First-principles data

When the Σ11 (332)[1-10] symmetric tilt grain boundary in rock-salt HfN is calculated with RPBE (remark: not checked against measurements; the cut leaves faces that lie above the crystal's plain ones; may depend on the cell's size), the work of separation is 2.92 J/m².
We ran ωB97M-V//r2SCAN+rVV10 on HNMe2 adsorbed on AlN(0001), with three F for every four top Al atoms (adsorbed without dissociation, 1.00/nm²) (remark: not checked against measurements; the slab has an unscreened polarization field; a bond of the surface opens) and found that its adsorption energy (negative if bound) is -2.51 eV.
We ran r2SCAN+rVV10 on the reaction O-BH2* + H2O → O-BH(OH)* + H2 (co-reactant's ligand exchange; following O-H* + BH3 → O-BH2* + H2; the grafted B is bonded to one O of the surface) on (101) surface of α-cristobalite SiO2 with 4.9 Q³ silanols per nm² (periodic cell with a 1.63 nm² cross section) and found that its length of the new B-O bond in the product is 1.38 Å and its length of the new H-O bond in the product is 0.96 Å.
We ran PBEsol on r2SCAN geometries on an extra W atom in amorphous LaAlO3 (charge +3, Fermi level at mid-gap, mean over cells' lowest sites) (remark: not checked against measurements; a learned potential made the glass) and found that its solution energy (against bulk W) is 2.01 eV and its solution energy (against a free W atom) is -7.14 eV.